DFT results

CH2CHNH2 adsorbed on Al-terminated NiAl(100)
functional: rev-vdW-DF2
remark: this method missed its lab check
chemisorption or physisorption energy (negative if bound): -2.59 eV
ΔE_form with CH4, NH3 and H2 gases as the energy reference: 0.21 eV

Cu(Me-amd) adsorbed on Al-terminated θ-CuAl2(001) precovered with 6.2 C2H5 per nm², 1.46 nm² cell, Me-amd: N,N'-dimethylacetamidinate
functional: r2SCAN+rVV10//rev-vdW-DF2
remark: the same calculation in rev-vdW-DF2 missed its lab check on clean surfaces; the surface itself rearranges; the layer rearranges into a higher form than its reference, and a lower one may exist; the layer has a lower arrangement that the search missed
chemisorption or physisorption energy (negative if bound): -3.31 eV

WF6 on the unhydroxylated, clean rutile GeO2(110) slab, molecularly adsorbed at 0.93 per nm²
functional: RPBE-D3//r2SCAN+rVV10
remark: not checked against measurements; partly dissociated, with a bond stretched by over 18%; depends on the slab's thickness
E_slab+ads − E_slab − E_ads,free: -0.18 eV

AsH3 adsorbed on chlorinated rutile TiO2(110) with 2.6 terminal and 2.6 bridging Cl per nm², molecularly adsorbed at 0.87 per nm²
functional: rev-vdW-DF2//r2SCAN+rVV10
remark: not checked against measurements; depends on the slab's thickness
E_slab+ads − E_slab − E_ads,free: -0.68 eV

Ru(EtCp)2 adsorbed on GaN(0001), with OH on three in four of the top Ga atoms and H2O on the rest, molecularly adsorbed at 0.95 per nm²
functional: r2SCAN+rVV10
remark: not checked against measurements; the slab has an unscreened polarization field; the surface is metastable, as it has a lower form
E_slab+ads − E_slab − E_ads,free: -0.85 eV

SiH(NMe2)3 adsorbed on bare TiN(111), ending in Ti, molecularly adsorbed at 1.08 per nm²
functional: vdW-DF2
remark: the same calculation in r2SCAN+rVV10 missed its lab check; at best metastable, as a reacted form is lower in r2SCAN+rVV10
E_slab+ads − E_slab − E_ads,free: -0.87 eV

SiH2I2 adsorbed on Si-terminated tetragonal MoSi2(112) precovered with 3.6 (Cp) per nm², 1.65 nm² of surface per periodic cell
functional: optB88-vdW//rev-vdW-DF2
remark: the same calculation in rev-vdW-DF2 missed its lab check on clean surfaces; the search may have missed a lower arrangement of the layer
chemisorption or physisorption energy (negative if bound): -0.56 eV

(CH3)2NNH2 adsorbed on Mo(110) with a precoverage of 2.7 CH2CHCH2 nm⁻², 1.12 nm² of surface per periodic cell
functional: r2SCAN+rVV10//rev-vdW-DF2
remark: the same calculation in rev-vdW-DF2 missed its lab check on clean surfaces
chemisorption or physisorption energy (negative if bound): -1.11 eV
change in adsorbate binding energy from the clean surface (positive = weakened, negative = strengthened): 0.87 eV

adsorbed SiCl4 on the Si-terminated (111) surface of C54-phase TiSi2 at a C6H6 precoverage of 1.7 nm⁻², 1.82 nm² of surface per periodic cell
functional: r2SCAN+rVV10//rev-vdW-DF2
remark: the same calculation in rev-vdW-DF2 missed its lab check on clean surfaces
chemisorption or physisorption energy (negative if bound): -0.48 eV

N2 adsorption on Si(100)-2×1 with a single F on each atom of every dimer, molecularly adsorbed at 0.85 per nm²
functional: HSE06-D3//r2SCAN+rVV10
remark: not checked against measurements
E_slab+ads − E_slab − E_ads,free: -0.16 eV

Al(CH3)2Cl on Al-terminated RuAl(100) with 16.7 O atoms per nm² preadsorbed, 1.07 nm² of surface per periodic cell
functional: optB88-vdW//rev-vdW-DF2
remark: the same calculation in rev-vdW-DF2 missed its lab check on clean surfaces; the surface itself rearranges; the layer rearranges into a lower form than its reference; it may split as it lands; the layer has a lower arrangement that the search missed
chemisorption or physisorption energy (negative if bound): -2.81 eV